* tetragonal germanium dioxide, Rh-on-Ge substitution, charge 0, spin 1/2, about D2h symmetry, nucleus: Ge with 6 O at 1.86 to 1.92 Å, 2.9 Å from the atom with the most spin, mean of 2 alike: HSE06 hybrid DFT ⁷³Ge quadrupolar coupling constant -22.2 MHz, asymmetry of the EFG tensor 0.83, N↑ − N↓ in the atom's Voronoi cell -0.001 electrons, PAW-sphere s spin population of the atom -0.001 electrons, N_p↑ − N_p↓ in the atom's PAW sphere -0.001 electrons
* diamond cubic Si in Fd-3m, Au on Si's site next to Ga on Si's site, charge +1, spin 1/2, about Cs symmetry, nucleus: Si with 4 Si at 2.36 Å, 3.78 Å from the atom with the most spin: r2SCAN on HSE06 geometries N↑ − N↓ in the atom's Voronoi cell 0.020 electrons
* gaseous GeCl4(NMe3), name: tetrachloro(trimethylamine)germanium: binary-encounter-Bethe (BEB) theory on Hartree-Fock orbitals with an ωB97M-V threshold (remark: this method missed its lab check) peak electron-impact total ionization cross section (TICS) 25.0 Å²
* Ru(0001) (clean), band of the C-H stretch of CH3 bonded to Ru and Si (the higher in wavenumber of 2 such; 2 modes per cell) at the reacting site after the step SiHMe3 → SiMe3* + H*, cell area 1.0 nm²: DFT (PBEsol) (remark: such values missed their lab check in r2SCAN+rVV10; the product may have lower forms) intensity-weighted band center in the harmonic approximation 2964 cm⁻¹
* diamond (carbon), substitutional Mg impurity, net magnetization 2 μB (q = 0), 1 μB (q = -1): DD-r2SCAN (remark: such values missed their lab check) relaxation energy in charge state 0, from the equilibrium geometry of charge state -1 0.15 eV, Huang–Rhys factor in charge state 0, starting from the geometry of charge state -1 1.9, ħω_eff, charge state q = 0, along the 0/-1 configuration coordinate 81 meV, relaxation energy in charge state -1, from the equilibrium geometry of charge state 0 0.16 eV, Huang–Rhys factor in charge state -1, starting from the geometry of charge state 0 1.8, ħω_eff, charge state q = -1, along the 0/-1 configuration coordinate 87 meV
* excess P atom in non-crystalline Ti35Al15N50, geometry-optimized from the largest cavities, site average: r2SCAN meta-GGA (remark: a learned potential made the glass) net Bader charge on P in the relaxed resting position -1.16 e, Bader atomic volume of P in the relaxed resting position 23.3 Å^3, local moment on the P atom at its resting site 0 μB, equilibrium distance between P and the closest atom 2.06 Å
* gaseous ZnMe(OEt), name: ethoxo(methyl)zinc: G0W0@ωB97X-D3(BJ)//ωB97X-D3(BJ) (remark: not checked against measurements) vertical ionization energy from occupied level 2 (counted from the HOMO, degenerate levels as one) 9.9 eV, vertical ionization energy from occupied level 3 (counted from the HOMO, degenerate levels as one) 11.0 eV, vertical ionization energy from occupied level 4 (counted from the HOMO, degenerate levels as one) 13.2 eV, vertical ionization energy from occupied level 5 (counted from the HOMO, degenerate levels as one) 13.2 eV, vertical ionization energy from occupied level 6 (counted from the HOMO, degenerate levels as one) 13.8 eV, vertical ionization energy from occupied level 7 (counted from the HOMO, degenerate levels as one) 13.9 eV
* V_O+H complex in a-InGeO with In:Ge = 5:1, charge state 0, H bonded to two In atoms (1.93 and 2.05 Å), closest O 2.76 Å away from H: r2SCAN meta-GGA (remark: a learned potential made the glass) net charge on H by Bader partitioning -0.49 e
* amorphous SiO2 with 4.1 OH/nm², band of the wag of CH2 bonded to two C (one mode per cell) at the reacting site after the step O-H* + O-Si(nPr)Cl2* → (O)2Si(nPr)Cl* + HCl (earlier: Si(nPr)Cl3 binds at O-H and loses Cl as HCl), cell area 1.5 nm²: DFT (PBEsol) (remark: such values missed their lab check in r2SCAN+rVV10; one small patch, and a learned potential made the glass; the product may have lower forms) harmonic vibrational wavenumber ν̃ 1312 cm⁻¹
* TiN(111), with a full layer of NH in the places of the next N, Ti atom (in F3Ti; bonded to 3 F, and to N of the surface) of the adsorbed product of the step N-H* + TiF4 → N-TiF3* + HF, coverage 1.08 per nm²: RPBE ΔSCF on r2SCAN+rVV10 geometries (remark: its lab check passed, but had no case like this; an idealized termination; the product may have lower forms; less sure for a transition metal in a compound) Ti 2p3/2 core-level shift with respect to the substrate line 1.50 eV
* amorphous InGaZnO4 with 6.9 OH/nm², reaction O-H* + O-SiH2(NEt2)* → (O)2SiH2* + HNEt2 (later ligand exchange; following O-H* + SiH2(NEt2)2 → O-SiH2(NEt2)* + HNEt2; the grafted Si is bonded to one O of the surface), 1.16 nm² surface cell: HSE06-D3(BJ)//r2SCAN+rVV10 (remark: r2SCAN+rVV10 missed its lab check on barriers; may be largely strain; one patch of a glass that a learned potential made; the path ends above the lowest product, and the step's own rise may be far lower) overall barrier height, largest energy difference between any state and a later, higher one, counting desorption 1.68 eV
* adsorbate-free, SrO-terminated (001) slab of tetragonal SrTiO3, etch step SOCl2(g) → Cl (on 4 Sr) + SOCl (on 1 O and 3 Sr), with the surface's Ti-O, Sr-O, Sr-O and Sr-O parted (SOCl2 breaking its S-Cl bond), 1.21 nm² surface cell: HSE06-D3(BJ)//r2SCAN+rVV10 (remark: not checked against measurements) energy of the product relative to the separated reactants -5.27 eV
* Al(CH3CH(CH2)CH3)2I adsorbed on Al/Cu-terminated η2-CuAl(001) (axes b < c < a): optB88-vdW//rev-vdW-DF2 (remark: the same calculation in rev-vdW-DF2 missed its lab check) chemisorption or physisorption energy (negative if bound) -2.09 eV, formation energy referenced to solid Al and gas-phase CH4, HI and H2 1.79 eV
* GaP:Zn (F-43m, [Zn] = 1.5×10²¹ cm⁻³, 6.25% of the Ga sublattice), without spin-orbit coupling, periodic arrangement of neutral dopant atoms, undoped bulk r2SCAN cell dimensions: LAK on r2SCAN geometries (remark: the same calculation in HSE06 missed its lab check) optical m* for p-type carriers 0.518 mₑ, bare plasma energy 2.03 eV
* amorphous In-Zn oxide (In:Zn = 2:1), O atom (bonded to 4 In; 3.67 Å from the defect) at an O vacancy (charge 0; the missing O was bonded to 1 In and 2 Zn; nearest metals Zn at 1.7 Å, In at 1.8 Å, Zn at 2.4 Å, In at 3.5 Å and In at 3.5 Å): LAK on r2SCAN geometries (remark: such values missed their lab check; a learned potential made the glass; includes a lasting rearrangement of the glass) electric quadrupole coupling constant C_Q of the O-17 nucleus -2.27 MHz
* SiO2 on (001)-oriented Si0.5Ge0.5 strained to match the silicon lattice, Si dangling bond (backed by two Si and one Ge, a model of the Pb1 centre) (charge -1; 0.7 Å into the Si0.5Ge0.5 from the interface; nearest its centre are Si at 0.0 Å, Si at 2.3 Å and Si at 2.3 Å) in a stack: PBEsol on HSE06 geometries (remark: atoms' shifts narrowly missed their lab check; one small model of the interface; the alloy is an ordered stand-in) initial-state Si 2p binding energy shift due to the defect, for a single atom 4.0 Å from the defect centre -0.31 eV, change in Ge 2p binding energy on introducing the defect (initial-state model, single atom, lower in value of 2 kinds of site 4.0 Å from the defect centre) -0.38 eV, initial-state ΔBE(Ge 2p) due to the defect (single atom, higher ΔBE of 2 site types 4.0 Å from defect center) -0.31 eV
* aminated monoclinic HfO2(001), with 3.8 bridging NH2 and 3.8 bridging OH per nm², Hf atom (bonded to 4 N, and to O and N of the surface) of intact adsorbed Hf(NMe2)4, coverage 0.95 per nm²: PBEsol ΔSCF on r2SCAN+rVV10 geometries (remark: not checked against measurements; the surface is metastable, as it has a lower form; at best metastable, as a reacted form is lower; less sure for a transition metal in a compound) Hf 4f7/2 binding energy shift relative to Hf bonded to 4 N in gas-phase Hf(NMe2)4 -0.35 eV
* cubic zirconium nitride in Fm-3m, compression ∥ [100], all other σ_ij = 0: r2SCAN meta-GGA volumetric strain (expansion positive) under 0.8% compressive strain -0.5 %, volumetric strain (expansion positive) under 2% compressive strain -1.3 %, volumetric strain (expansion positive) under 4% compressive strain -2.5 %, volumetric strain (expansion positive) under 6% compressive strain -3.8 %, volumetric strain (expansion positive) under 8% compressive strain -5.0 %, volumetric strain (expansion positive) under 10% compressive strain -6.1 %
* HfZrO4 in Pc, W on Hf's site next to a vacancy of O, polar orthorhombic phase, Hf and Zr in alternate (001) planes, charge 0, spin 1, on the O site with 2 Hf and 2 Zr at a mean 2.19 Å, about C1 symmetry, nucleus: Hf with 7 O at 2.05 to 2.25 Å, 3.49 Å from the atom with the most spin: HSE06 hybrid DFT (remark: hardly checked against measurements for such a metal; the isotropic part lacks core polarization) isotropic hyperfine coupling constant of ¹⁷⁷Hf 7.27 MHz, ¹⁷⁷Hf anisotropic hyperfine parameter b (A∥ = a + 2b) 0.40 MHz
* NiSi(010) (clean surface, Pnma indexing, b = shortest axis), surface Ni atom (bonded to 5 Si, and to Al of the adsorbate; 0.2 Å below the adsorbate-free surface's top heavy atom) beside intact adsorbed AlMe2(OiPr), adsorbate coverage of 0.44 per nm²: PBEsol ΔSCF on r2SCAN+rVV10 geometries (remark: its lab check passed, but had no case like this; the thin slab distorts; the surface is metastable, as it has a lower form; its calibration, in a metal, may not carry over; at best metastable, as a reacted form is lower) E_B(Ni 2p3/2) (E_F = 0, calibrated to one experimental line) 853.40 eV
* interstitial H near the interface of SiO2 on relaxed Si0.75Ge0.25(001), 8.6 Å into the Si0.75Ge0.25 from interface 1, bonded to 2 Si at charge +1, bonded to 1 Si at charge -1: HSE06 hybrid DFT (remark: one site in one model; its depth differs with its charge) net spin magnetic moment in charge state -1 0.00 μB, distance from the H atom to its nearest bonded neighbor, Si, in the -1 charge state 1.666 Å, net atomic charge on the H atom from IAO population analysis, charge state -1 -0.22 e
* fluorinated wz-ZnO(10-10), 11.9 F nm⁻², ligand transfer F* + CH3COCl → Cl* + CH3COF, which hands Cl to a top Zn atom (originally bonded to 4 F and 1 O), 1.34 nm² surface cell: transition-state theory on HSE06-D3(BJ)//r2SCAN+rVV10 (remark: r2SCAN+rVV10 missed its lab check on barriers; a higher saddle may lie on the way; the barrier may be largely the molecule's release from another site; the surface is metastable, as it has a lower form) base-10 logarithm of the forward rate per unoccupied site in s⁻¹, from the gas at 1 Torr, 150 °C 2.5, base-10 logarithm of the forward rate per unoccupied site in s⁻¹, from the gas at 1 Torr, 250 °C 2.2, base-10 logarithm of the forward rate per unoccupied site in s⁻¹, from the gas at 1 Torr, 350 °C 2.0
* amorphous Si3N4 substrate covered with NH2 at 4.3 per nm² and NH at 4.3 per nm², etch step (*N)SiF3 + HCl(g) → *NH + SiClF3(g) (HCl breaking the last Si-N back bond; once the site has reacted with 2 HF), reaction site: Si, initial bonds to F: 1.57, 1.58 and 1.59 Å, to N: 1.68 Å, bond broken: 1.68 Å, cell area: 1.16 nm²: r2SCAN+rVV10 (remark: not checked against measurements; one patch of a glass that a learned potential made; one site of one small amorphous model; the reference surface relaxed to a lower form; the surface is metastable, as it has a lower form) overall reaction energy at the best site identified (reactants and products both separated) -0.22 eV
* polar orthorhombic (Pca2_1) Hf0.5Zr0.5O2, La on 6.25% of cation sites, Gd on 6.25% of cation sites, compensating O vacancies on 3.12% of O sites, stress-free, Hf14Zr14La2Gd2O62 SQS supercell, one configuration: DFT-LDA (remark: not checked against measurements) a-axis lattice constant 5.219 Å, b-axis lattice parameter 5.056 Å, lattice parameter c 5.105 Å
* H-covered 4H-SiC(000-1) face (H:C = 1:1 in the top layer) after 9.2 H per nm² are replaced by Cl, 0.98 nm² surface cell: r2SCAN+rVV10 (remark: a rebuilt layer, which a real surface needn't reach; on the hexagonally stacked one of this polytype's two terraces; this method missed its lab check on level shifts) vacuum level shift relative to the unmodified surface, referenced to the electrostatic potential deep in the slab 2.70 eV
* hexagonal AlTi2C in P63/mmc, Pt-on-Al substitution: r2SCAN meta-GGA (remark: not checked against measurements) dissolution energy of Pt with elemental bulk Pt and Al as reference states -0.23 eV
* θ-alumina in C2/m, N–vacancy defect pair (N_O–V_Al), charge +1, spin 1/2, on the Al site with 4 O at a mean 1.77 Å and the O site with 3 Al at a mean 1.83 Å, about C1 symmetry, nucleus: O with 1 N at 1.20 Å and 2 Al at 2.00 to 2.07 Å, 1.2 Å from the atom with the most spin: HSE06 hybrid DFT ¹⁷O hyperfine coupling (A_xx + A_yy + A_zz)/3 -8.37 MHz, anisotropic part b of the ¹⁷O hyperfine interaction (A∥ = a_iso + 2b) -32.9 MHz, N↑ − N↓ in the atom's Voronoi cell 0.165 electrons, PAW-sphere s spin population of the atom 0.001 electrons, N_p↑ − N_p↓ in the atom's PAW sphere 0.115 electrons
* reaction of W(OH)Cl4 with H2O to form W(OH)2Cl3 and HCl in the gas phase: ωB97X-D3(BJ) W-O bond length in the first product (bond formed by the reaction) 1.85 Å, first-product Mayer bond order for the newly created W–O bond 1.24, charge on W in the first product from Hirshfeld population analysis 0.66 e, H–Cl internuclear separation for the new bond in the second-listed product 1.28 Å, BO_Mayer(H–Cl) of the new bond in product 2 0.99
* thermal ALD of TiSi2 on Si-terminated C49-TiSi2(021) (axes a < c < b) from TiCpCl3, then Si2H6, doses: 10 Pa for 2 s then 100 Pa for 10 s, with 5 s purges: a mean-field microkinetic model on rev-vdW-DF2 (worse than guessing on published processes) (remark: this model missed its lab check; the model has no sink for the precursor's carbon, so any that stays limits growth; no growth of TiSi2, with solid SiC favoured; that may be false, as this functional puts deposition too far uphill) net growth per cycle (GPC) of Si at 400 °C 0.00 atoms/nm², net growth per cycle (GPC) of Ti at 400 °C 0.00 atoms/nm²
* one nitrogen atom introduced into the amorphous TiN structure, averaged over supercells, no ZPE correction: PBEsol on rescaled r2SCAN geometries (remark: not checked against measurements; exchange with the host's own atoms wasn't searched, and may be easier; for H in metallic glasses such barriers are mostly above the measured ones; a learned potential made the glass) activation energy of permeability (per atom, from N2 gas) 1.06 eV
* VSi2 in P6222, Br trapped at a vacancy of Si, Br next to 5 V and 9 Si, including the vacancy's formation, Br taken from Br2 gas, removed Si referred to the pure element: PBEsol on rescaled r2SCAN geometries (remark: not checked against measurements) solution energy without ZPE correction 3.13 eV, solution energy with zero-point vibrational energy (ZPVE) evaluated at the r2SCAN level 3.15 eV
* a-Al2O3 on (-201)-oriented β-Ga2O3, O atom (bonded to 3 Ga at 1.87 to 1.99 Å; 2.9 Å from the defect's centre; 3.1 Å into the β-Ga2O3 from the interface) at an O vacancy (charge +2; 3.1 Å into the β-Ga2O3 from the interface) in a stack: HSE06 ΔSCF (remark: atoms' shifts narrowly missed their lab check; one small model of the interface; the glass has partly ordered) O 1s chemical shift relative to the same atom in the absence of the defect 0.97 eV